r²SCAN gives the (0001) surface of Sc7Ta8N16 (P-3m1) a surface formation energy of 2.5 J m⁻².